Simulation summary

| Compound | System | Functional | Remark | Result |
|---|---|---|---|---|
| (110)-oriented BaTiO3/BaZrO3 perovskite superlattice | 1 and 1 cation planes in alternation, σ = 0 cell, space group P4mm, pc a ≤ b, monodomain, clamped, 0 K | r2SCAN+rVV10 with PBEsol's Born charges and ε∞ | this method missed its lab check; the cell is polar, so this may be a frozen ferroelectric's response | mean static permittivity 49.0; static permittivity normal to the layers 60.4; static permittivity along a 60.4; static permittivity along b 60.4; static permittivity along c 26.2 |
| PbTiO3 (perovskite) | monodomain P1 phase in a (110) film, misfit strain um = 0%, pseudocubic axes a ≤ b, constant-strain conditions, T = 0 K | r2SCAN+rVV10 with PBEsol's Born charges and ε∞ | this method missed its lab check; the cell is polar, so this may be a frozen ferroelectric's response | mean static permittivity 184; static permittivity normal to the film 80.9; static permittivity along a 116; static permittivity along b 42.5; static permittivity along c 395 |
| tetragonal polymorph of HfO2 (P42/nmc) with 6.25% of its cation sites taken by Ca and 12.5% by Nb | fully relaxed, single Hf26Nb4Ca2O64 SQS | r2SCAN | the same calculation in r2SCAN+rVV10 missed its lab check; the tetragonal cell is distorted, and is tetragonal only on average; the cell is held, and may deform if free | mean static permittivity (at fixed strain) 46.0; lowest principal static permittivity (at fixed strain) 18.2; middle principal static permittivity (at fixed strain) 47.6; highest principal static permittivity (at fixed strain) 72.2 |
| 8-formula-unit BaTiO3 perovskite supercell with 1 Pb substituted for Ba | R3m symmetry, cell clamped at its zero-stress size and shape, pseudocubic a ≤ b ≤ c, single domain, T = 0 K | r2SCAN+rVV10 with PBEsol's Born charges and ε∞ | this method missed its lab check; the cell is polar, so this may be a frozen ferroelectric's response | mean static permittivity 64.5; static permittivity along a 64.5; static permittivity along b 64.5; static permittivity along c 64.5 |
| perovskite SrTiO3 with 2 Na for Sr and 2 Ta for Ti in 8 formula units | one quasi-random cell, stress-free, space group Cm, pseudocubic axes a ≤ b ≤ c, single domain at 0 K and fixed strain | r2SCAN+rVV10 with PBEsol's Born charges and ε∞ | this method missed its lab check; a very soft mode makes the permittivity uncertain along one axis; the cell is polar, so this may be a frozen ferroelectric's response; its force constants are noisier than usual; omits the quantum motion that keeps real SrTiO3 non-polar | mean static permittivity 90.5; static permittivity along a 66.2; static permittivity along b 103; static permittivity along c 103 |
| Hf0.75Zr0.25O2 with the monoclinic P21/c structure and 3.12% cationic substitution by Ti | fully relaxed, single Hf23Zr8TiO64 SQS | HSE06 | - | mean static permittivity (at fixed strain) 18.3; lowest principal static permittivity (at fixed strain) 15.2; middle principal static permittivity (at fixed strain) 18.7; highest principal static permittivity (at fixed strain) 20.9 |
| vacancy-compensated La-doped Pca2₁ HfO2 (La on 6.25% of cation sites, vacancies on 1.56% of O sites) with the dopants filling adjacent cation planes normal to b in turn | Hf30La2O63 supercell, cell shape and volume relaxed to zero stress | r2SCAN+rVV10 | - | mean static permittivity (at fixed strain) 22.5; static permittivity along the long axis a (at fixed strain) 20.0; static permittivity along b (at fixed strain) 23.7; static permittivity along the polar axis c (at fixed strain) 23.8 |